{"compound": "the gas-phase dissociative electron attachment e⁻ + Ge(OMe)4 → Ge(OMe)3 + OCH3⁻", "method": "ωB97M-V//ωB97X-D3(BJ)", "remark": "not checked against measurements", "thermochemical threshold at 0 K [eV]": 2.34}
{"compound": "wurtzite Al0.75Sc0.25N alloyed with Lu at 8.33% of the cation sites", "system": "cell and ions relaxed to zero stress, single Al32Sc12Lu4N48 SQS cell", "method": "LDA", "remark": "not checked against measurements", "unit-cell dimension a [Å]": 3.257, "c [Å]": 4.950}
{"compound": "SiCl3I adsorbed on Si-terminated C54-TiSi2(111) precovered with 8.8 Si per nm²", "system": "1.36 nm² cell", "method": "rev-vdW-DF2", "remark": "this method missed its lab check on clean surfaces", "Ead (negative = bound) [eV]": -0.49, "weakening of adsorption relative to the clean surface (positive if weaker) [eV]": -0.03}
{"compound": "Zn at the Cu/β-Si3N4 coincidence phase boundary, (111) plane of Cu against (0001) plane of β-Si3N4", "system": "0.50 nm² of interface per solute atom, surface cell ratio 9:1, relative rotation 0°, residual Si3N4 strain -0.3% / -0.3%", "method": "GGA-PBEsol", "remark": "the same calculation in r2SCAN missed its lab check; an idealized interface, with no sites tried inside the Si3N4; the conductor would break within itself first; the fracture surfaces are metastable", "solute-induced change in the work of separation per solute atom in the Rice-Wang model, solute on the Cu side after fracture (negative = embrittling) [eV]": -0.22}
{"compound": "ZrO2:Gd (12.5 cat%) in the monoclinic P21/c phase with compensating V_O on 3.12% of sites", "system": "cell and ions relaxed to zero stress, single Zr28Gd4O62 SQS cell", "method": "r²SCAN", "remark": "not checked against measurements", "shortest cell edge in the pseudocubic setting [Å]": 5.203, "intermediate edge length of the pseudocubic cell [Å]": 5.253, "largest of the three pseudocubic cell lengths [Å]": 5.361}
{"compound": "wurtzite Al0.67Sc0.33N with Ca on 4.17% of the cation sites and Ti on 4.17% of the cation sites", "system": "stress-free, one quasi-random Al28Sc16Ti2Ca2N48 cell", "method": "r2SCAN+rVV10", "piezoelectrically stiffened longitudinal sound velocity along the c axis [km/s]": 8.51}
{"compound": "P–Cd pair (neutral atoms, isolated)", "system": "positive sign corresponds to δ+ on Cd, lowest electronic state obtained", "method": "scalar-relativistic r2SCAN", "electric dipole moment at an internuclear distance of 0.6 Å [D]": 1.20, "electric dipole moment at an internuclear distance of 0.7 Å [D]": 0.64, "electric dipole moment at an internuclear distance of 0.8 Å [D]": 1.64, "electric dipole moment at an internuclear distance of 0.9 Å [D]": 1.48, "electric dipole moment at an internuclear distance of 1 Å [D]": 0.03, "electric dipole moment at an internuclear distance of 1.1 Å [D]": 0.44}
{"compound": "low-density non-crystalline InGaZnO4 (mass density 5.53 g/cm³)", "system": "Zn atom (bonded to 4 O; 3.98 Å from the defect) at an O vacancy (charge 0; the missing O was bonded to 2 In and 1 Ga; nearest metals In at 1.9 Å, In at 2.0 Å, Ga at 2.9 Å, Zn at 3.9 Å and Zn at 4.0 Å)", "method": "HSE06 on r2SCAN geometries", "remark": "such values missed their lab check; a learned potential made the glass; the sign means little, as η is near 1", "⁶⁷Zn quadrupolar coupling constant C_Q [MHz]": 23.2}
{"compound": "hexagonal GeO2", "system": "N_O, lowest-energy configuration for each charge state", "method": "DD-r2SCAN", "remark": "not checked against measurements", "(0/−1) charge transition level above the VBM [eV]": 4.95, "pressure coefficient of ε(0/-1) − EV [meV/GPa]": -7, "linear pressure coefficient of E_CBM − ε(0/-1) [meV/GPa]": 54}
{"compound": "Si (Fd-3m) with Tl on 3.12% of the Si sites (1.5×10²¹ cm⁻³)", "system": "periodic array of neutral dopants, at the undoped r2SCAN lattice, no spin-orbit coupling", "method": "TASK on r2SCAN geometries", "remark": "not checked against measurements", "EV − EF (undoped host with the same number of holes in jellium) [eV]": 0.444}
{"compound": "gaseous SiH(NCO)", "system": "name: hydrido(isocyanato)silicon", "method": "binary-encounter-Bethe (BEB) theory on Hartree-Fock orbitals with an ωB97M-V threshold", "remark": "not checked against measurements", "total electron impact ionisation cross-section at 10 eV [Å²]": 0.188, "total electron impact ionisation cross-section at 12 eV [Å²]": 0.632, "total electron impact ionisation cross-section at 15 eV [Å²]": 1.41, "total electron impact ionisation cross-section at 20 eV [Å²]": 2.93, "total electron impact ionisation cross-section at 30 eV [Å²]": 5.31, "total electron impact ionisation cross-section at 50 eV [Å²]": 7.23}
{"compound": "WN", "space_group": "No. 221", "system": "Co_W, element-rich limits at μi = μi(pure element) or where a vacancy formation energy reaches zero, other compounds neglected", "method": "optB86b-vdW on r2SCAN geometries", "remark": "not checked against measurements", "Co impurity formation energy in the W-rich limit, referenced to bulk Co [eV]": 2.14, "Co impurity formation energy in the N-rich limit, referenced to bulk Co [eV]": 1.05}
{"compound": "amorphous In-Ga oxide (In:Ga = 1:5)", "system": "Ga atom (bonded to 4 O; 3.35 Å from the defect) at an O vacancy holding two H (charge 0; as two H on metals; the missing O was bonded to 1 In and 3 Ga; nearest metals Ga at 2.1 Å, Ga at 2.1 Å, In at 2.3 Å, Ga at 2.8 Å and In at 3.5 Å)", "method": "r²SCAN", "remark": "such values missed their lab check; a learned potential made the glass", "nuclear quadrupole coupling constant C_Q of ⁷¹Ga [MHz]": 21.0, "electric field gradient asymmetry parameter": 0.62}
{"compound": "single Ru adatom on the Cu_0.75Ag_0.25 top layer of Cu(111)", "method": "r2SCAN+rVV10", "remark": "the added element's arrangement is assumed", "ΔEex (exchange with a surface atom) [eV]": -0.680}
{"compound": "shorted FeCAP made of (001)-oriented Pca21 Hf0.5Zr0.5O2 and W(110) electrodes", "system": "8 cation planes thick, ordered alloy, bcc W strained to fit the film, abrupt single-domain model, polarization counted from cubic fluorite, with Al in place of all the outermost cations and 1/2 O removed for each outermost cation at its top interface, polarized away from the top interface, planes counted from the interface that the polarization points away from", "method": "r2SCAN+rVV10", "remark": "not checked against measurements", "cation ⟨q_Bader⟩ in cation layer 1 [e]": 2.34, "cation ⟨q_Bader⟩ in cation layer 2 [e]": 2.66, "cation ⟨q_Bader⟩ in cation layer 3 [e]": 2.67, "cation ⟨q_Bader⟩ in cation layer 4 [e]": 2.67, "cation ⟨q_Bader⟩ in cation layer 5 [e]": 2.67, "cation ⟨q_Bader⟩ in cation layer 6 [e]": 2.67}
{"compound": "gas-phase reaction HfCp(NMe2)3 + HF → HfF(NMe2)3 + CpH", "method": "ωB97M(2)//PBE0-D3(BJ)", "remark": "not checked against measurements", "reaction enthalpy change, ΔH_rxn (298 K) [kJ mol⁻¹]": -24.2}
{"compound": "the reaction SiFN(CH3)2* → N(CH3)2* + SiF* on Si-terminated NiSi2(111)", "method": "RPBE//rev-vdW-DF2", "activation energy from the adsorbed reactant [eV]": 0.37}
{"compound": "AlMe3 adsorbed on GaAs(100)-(2×2), ending in As dimers with one H each", "system": "intact molecule, surface coverage 0.78 nm^-2", "method": "r2SCAN+rVV10", "remark": "not checked against measurements; counts from the monomer, though the vapour can be largely dimers", "energy of adsorption, negative when adsorption is favorable [eV]": -0.90}
{"compound": "gas-phase dissociation TiEtCl⁻ (rearranged) → TiCl + C2H5⁻", "method": "ωB97M-V//ωB97X-D3(BJ)", "remark": "not checked against measurements; a ground state's spin is unsure", "0 K dissociation energy [eV]": 3.46}
{"compound": "one cobalt atom on an unsupported, defect-free monolayer of 1T-HfS2", "method": "RPBE on r2SCAN+rVV10 geometries", "remark": "the same calculation in r2SCAN+rVV10 missed its lab check", "adsorption energy at the most stable site, relative to the isolated atom (positive = bound) [eV]": 3.19, "transition-state energy for penetration relative to the free atom [eV]": -0.88}
{"compound": "gaseous Mo(CO)2(CNMe)", "system": "name: dicarbonyl(methyl isocyanide)molybdenum", "method": "PBE0-D3(BJ)//ωB97X-D3(BJ)", "remark": "not checked against measurements", "vertical electron affinity [eV]": 0.77, "adiabatic electron affinity (AEA) [eV]": 0.98, "negative-ion vertical detachment energy [eV]": 1.11}
{"compound": "(100) facet of body-centred cubic Mo with 3.8 Cl atoms per 100 Å² placed on it at random and then annealed", "system": "configurational average (2 samples), supercell area A = 159 Å²", "method": "r²SCAN", "remark": "the bare face reconstructs in this cell", "mean Mo-Cl bond length between added atoms and substrate [Å]": 2.58}
{"compound": "unimolecular decomposition C2H5⁻ → H + CH3CH⁻ in vacuum", "system": "parent molecule: ethyl radical", "method": "ωB97M-V//ωB97X-D3(BJ)", "remark": "not checked against measurements; more diffuse functions might bind the anion more; the ion is at best metastable", "0 K dissociation energy [eV]": 3.98}
{"compound": "reaction RuH(PF3)2(g) + e⁻ → RuH(PF3)⁻(g) + PF3(g)", "method": "r2SCAN-D4//ωB97X-D3(BJ)", "remark": "not checked against measurements; an electronic state is unsure", "thermochemical threshold at 0 K [eV]": 0.52}
{"compound": "ferroelectric t-PbTiO3(001) (P4mm) between (001)-oriented platinum plates with no voltage across them", "system": "21 cation planes thick, ending in PbO, fcc Pt strained to fit the film, abrupt single-domain model", "method": "r2SCAN+rVV10", "remark": "the same calculation in HSE06 missed its lab check", "n-type SBH (polarization away from the interface) [eV]": 1.26, "electron SBH at the interface on the head side of the polarization vector [eV]": 0.92, "hole barrier Φh at the interface with negative bound polarization charge [eV]": 0.77, "hole Schottky barrier height with polarization pointing toward the interface [eV]": 1.11}
{"compound": "wz-GaN:Sr,Sn with 12.5% Sr and 12.5% Sn as percentages of all cation sites", "system": "zero pressure, one Ga36Sr6Sn6N48 SQS, single-domain state", "method": "HSE", "remark": "not checked against measurements", "piezoelectric stress coefficient e33 [C/m2]": 0.77, "piezoelectric stress coefficient e31 [C/m2]": -0.39, "piezoelectric stress coefficient e15 [C/m2]": -0.30, "e31,f [C/m2]": -0.65}
{"compound": "CH3CH2C(C)(O)CHCC* dissociation into CH3CH2C(C)O* and CHCC* on Ru(10-15)", "method": "rev-vdW-DF2", "remark": "not checked against measurements", "energy change of the surface reaction, each species adsorbed on its own [eV]": -0.47}
{"compound": "an isolated pair of neutral B and Ca atoms", "system": "lowest electronic state found, relative to the separate atoms", "method": "scalar-relativistic r2SCAN", "remark": "not checked against measurements", "pair interaction energy at an interatomic distance of 0.1 Å [eV]": 7533.6, "pair interaction energy at an interatomic distance of 0.125 Å [eV]": 5307.3, "pair interaction energy at an interatomic distance of 0.15 Å [eV]": 3937.1, "pair interaction energy at an interatomic distance of 0.2 Å [eV]": 2373.4, "pair interaction energy at an interatomic distance of 0.25 Å [eV]": 1522.1, "pair interaction energy at an interatomic distance of 0.3 Å [eV]": 1015.5}
{"compound": "β-Si3N4(0001) with 6.0 F and 6.0 NH per nm²", "system": "O atom (in C4H10AlO; bonded to C and Al) of reacted AlMe2(OiPr) (split into C4H10AlFO (with F from the slab, on F) and CH3 (on Si)), coverage 0.67 per nm²", "method": "r2SCAN+rVV10", "remark": "other products may be lower", "O–C bond length [Å]": 1.42, "O–Al bond length [Å]": 1.72, "vertical distance above the highest heavy atom of the adsorbate-free surface [Å]": 1.8}
{"compound": "amorphous In-Ga-Zn oxide (In:Ga:Zn = 1:2:1)", "system": "Ga atom (with a share of the trapped electrons; neighbours O at 1.86, 1.99, 2.03 and 2.07 Å; nearest metal Ga at 2.61 Å; 1.84 Å from the defect) at an O vacancy (charge 0; the missing O was bonded to 3 Ga; nearest metals Ga at 1.6 Å, Ga at 1.8 Å, Ga at 2.4 Å, Zn at 2.7 Å and Ga at 3.5 Å)", "method": "r²SCAN", "remark": "a learned potential made the glass", "ns(defect) − ns(no defect) within the same atom's sphere": 0.05}
{"compound": "amorphous SiO2 with 4.1 OH/nm²", "system": "reaction CF3C2H4SH → C3H4F3S* + H* (by S-H scission, opening one of the surface's Si-O bonds), lateral cell area: 1.45 nm²", "method": "r2SCAN+rVV10", "remark": "not checked against measurements; one patch of a glass that a learned potential made; the slab has a lower form", "reaction energy before product desorption, relative to the separated reactants [eV]": -0.50}
{"compound": "SiO2-covered 4H-SiC(11-20)", "system": "Si atom (bonded to 1 F at 1.58 Å and 3 C at 1.83 to 1.87 Å; bonded to the added F; 0.7 Å into the 4H-SiC from the interface) at a Si dangling bond (backed by three C) with added F (charge +1; spin moment 1 μB; at the interface) in a stack", "method": "HSE06 ΔSCF", "remark": "atoms' shifts narrowly missed their lab check; one small model of the interface; the mean of any spin-split line; includes a wider rearrangement of the stack; the frozen core made Si's shifts 12% too large in test molecules", "Si 2p BE shift vs. the same atom without the defect [eV]": 1.48}